compound, symmetry, system, functional, result
FeV3O8, "Cm, no. 8", -, r²SCAN+U, "rms displacement u_rms of Fe along [100] at T = 298 K 0.065 angstrom; Fe rms displacement from equilibrium along b, ⟨u_b²⟩^(1/2), at 298 K 0.060 angstrom; square root of the c-axis mean-square displacement (MSD) of Fe at 298 K 0.072 angstrom; rms displacement u_rms of V along [100] at T = 298 K 0.061 angstrom; V rms displacement from equilibrium along b, ⟨u_b²⟩^(1/2), at 298 K 0.064 angstrom; square root of the c-axis mean-square displacement (MSD) of V at 298 K 0.064 angstrom"
ZnVO3F, "P21/m, no. 11", -, r2SCAN meta-GGA, "rms displacement u_rms of Zn along [100] at T = 298 K 0.118 angstrom; Zn rms displacement from equilibrium along b, ⟨u_b²⟩^(1/2), at 298 K 0.097 angstrom; square root of the c-axis mean-square displacement (MSD) of Zn at 298 K 0.075 angstrom; rms displacement u_rms of V along [100] at T = 298 K 0.069 angstrom; V rms displacement from equilibrium along b, ⟨u_b²⟩^(1/2), at 298 K 0.060 angstrom; square root of the c-axis mean-square displacement (MSD) of V at 298 K 0.070 angstrom"
Zr2OsSi2, P4/mbm, -, r2SCAN meta-GGA, asymmetry parameter of the electric field gradient at Zr 0.22; principal EFG component V_zz at the Os site 0.15 ×10²¹ V/m²; asymmetry parameter of the electric field gradient at Os 0.00
BaV2F8, "C2/m, no. 12", -, r²SCAN with spin–orbit coupling, magnetocrystalline anisotropy constant 0.071 MJ/m³; MCA energy 0.033 meV per magnetic atom
Ba7IrAu3, "Cm, no. 8", iridium-193 Mössbauer spectra, r2SCAN meta-GGA, quadrupole splitting (QS) at the Ir site 1.16 mm/s; principal EFG component V_zz at the Ir site 6.51 ×10²¹ V/m²; asymmetry parameter of the electric field gradient at Ir 0.99
B-Ta2O5, C2/c, "Pd on Ta's site, in the growth that favours it most", r²SCAN with HSE06 band edges, ΔE_f(q = +1) with the Fermi energy at the VBM 2.28 eV; ΔE_f(q = 0) with the Fermi energy at the VBM 3.17 eV; ΔE_f(q = -1) with the Fermi energy at the VBM 4.48 eV; ΔE_f(q = -2) with the Fermi energy at the VBM 7.25 eV; ΔE_f(q = -3) with the Fermi energy at the VBM 10.34 eV; ΔE_f(q = -4) with the Fermi energy at the VBM 14.85 eV
Li3AuO3, "P42/mnm, no. 136", -, r2SCAN meta-GGA, principal EFG component V_zz at the Au site 12.2 ×10²¹ V/m²; asymmetry parameter of the electric field gradient at Au 0.55; magnitude of the Au quadrupole coupling constant 161 MHz; highest Au NQR frequency 84.4 MHz
Co3RhAl4, P4/mmm, -, r2SCAN meta-GGA, Curie–Weiss temperature -36 K